Task: estimate the r2SCAN on PBEsol geometries result for random substitution of rhodium by silicon in cubic metallic rhodium in Fm-3m, #225 (2.9 per 100 lattice sites).
Answer: approximate percentage of the projected density of states at EF on Rh atoms 100 % and approximate percentage of the projected density of states at EF on Si atoms 0.0 %

Q: What does r2SCAN on PBEsol geometries give for random substitution of silicon by titanium in orthorhombic titanium disilicide in Fddd, #70 (6.2 per 100 lattice sites, or 9% of the Si sites)?
A: The approximate percentage of the projected density of states at EF on Ti atoms is 88 % and the approximate percentage of the projected density of states at EF on Si atoms is 12 %.

Q: What does r2SCAN on PBEsol geometries give for random vacancies on the N sublattice of cubic zirconium mononitride in Fm-3m, #225 (2.9 per 100 lattice sites, or 6% of the N sites)?
A: The approximate percentage of the projected density of states at EF on Zr atoms is 84 % and the approximate percentage of the projected density of states at EF on N atoms is 16 %.

Task: estimate the r2SCAN on PBEsol geometries result for randomly placed interstitial O atoms in IrSi in Pnma (6.0 per 100 lattice sites).
Answer: approximate percentage of the projected density of states at EF on Si atoms 10 %, approximate percentage of the projected density of states at EF on Ir atoms 85 % and approximate percentage of the projected density of states at EF on O atoms 5 %

Task: estimate the r2SCAN on PBEsol geometries result for random substitution of nitrogen by oxygen in cubic hafnium mononitride in Fm-3m, #225 (5.8 per 100 lattice sites, or 12% of the N sites).
Answer: approximate percentage of the projected density of states at EF on Hf atoms 83 %, approximate percentage of the projected density of states at EF on N atoms 15 % and approximate percentage of the projected density of states at EF on O atoms 2 %

Q: What does r2SCAN on PBEsol geometries give for random vacancies on the Si sublattice of hexagonal pentatitanium trisilicide in P63/mcm, #193 (6.2 per 100 lattice sites, or 17% of the Si sites) (remark: run without spin, though such a defect may be magnetic)?
A: The approximate percentage of the projected density of states at EF on Ti atoms is 99 % and the approximate percentage of the projected density of states at EF on Si atoms is 1 %.

Q: What does r2SCAN on PBEsol geometries give for randomly placed interstitial B atoms in W in Im-3m (12.0 per 100 lattice sites)?
A: The approximate percentage of the projected density of states at EF on W atoms is 98 % and the approximate percentage of the projected density of states at EF on B atoms is 2 %.

Q: What does r2SCAN on PBEsol geometries give for N atoms dispersed at random in the lattice interstices of cubic ruthenium monoaluminide in Pm-3m, #221 (2.8 per 100 lattice sites)?
A: The approximate percentage of the projected density of states at EF on Ru atoms is 99 %, the approximate percentage of the projected density of states at EF on Al atoms is 0.0 % and the approximate percentage of the projected density of states at EF on N atoms is 1 %.

Task: estimate the r2SCAN on PBEsol geometries result for randomly placed Si vacancies in PtSi in Pnma (6.0 per 100 lattice sites, or 12% of the Si sites) (remark: the perfect host distorts too; a cell changed shape, which a film might not allow).
Answer: approximate percentage of the projected density of states at EF on Si atoms 18 % and approximate percentage of the projected density of states at EF on Pt atoms 82 %

Q: What does r2SCAN on PBEsol geometries give for random substitution of aluminum by scandium in cubic scandium trialuminide in Pm-3m, #221 (2.9 per 100 lattice sites, or 4% of the Al sites)?
A: The approximate percentage of the projected density of states at EF on Sc atoms is 77 % and the approximate percentage of the projected density of states at EF on Al atoms is 23 %.

Q: What does r2SCAN on PBEsol geometries give for antisite disorder in Mo3Al in Pm-3n (long-range order parameter 0.89, where 1 is ordered and 0 random)?
A: The approximate percentage of the projected density of states at EF on Al atoms is 1 % and the approximate percentage of the projected density of states at EF on Mo atoms is 99 %.

Q: What does r2SCAN on PBEsol geometries give for random substitution of silicon by molybdenum in tetragonal moly disilicide in I4/mmm, #139 (5.8 per 100 lattice sites, or 9% of the Si sites) (remark: run without spin, though such a defect may be magnetic)?
A: The approximate percentage of the projected density of states at EF on Mo atoms is 88 % and the approximate percentage of the projected density of states at EF on Si atoms is 12 %.

Task: estimate the r2SCAN on PBEsol geometries result for random substitution of aluminum by zirconium in tetragonal zirconium trialuminide in I4/mmm, #139 (D023 structure, 5.8 per 100 lattice sites, or 8% of the Al sites).
Answer: approximate percentage of the projected density of states at EF on Zr atoms 84 % and approximate percentage of the projected density of states at EF on Al atoms 16 %

Task: estimate the r2SCAN on PBEsol geometries result for random vacancies on the Ca sublattice of orthorhombic calcium monosilicide in Cmcm, #63 (6.2 per 100 lattice sites, or 12% of the Ca sites).
Answer: approximate percentage of the projected density of states at EF on Ca atoms 55 % and approximate percentage of the projected density of states at EF on Si atoms 45 %

Q: What does r2SCAN on PBEsol geometries give for amorphous Rh80Al20 (melt-quenched) (remark: one sample is partly crystalline; a learned potential made the glass)?
A: The approximate fractional Rh character of the projected DOS at εF is 100 % and the approximate fractional Al character of the projected DOS at εF is 0.0 %.

Q: What does r2SCAN on PBEsol geometries give for randomly placed Al atoms on Ta sites in Ta in Im-3m (12.0 per 100 lattice sites)?
A: The approximate percentage of the projected density of states at EF on Ta atoms is 100 % and the approximate percentage of the projected density of states at EF on Al atoms is 0.0 %.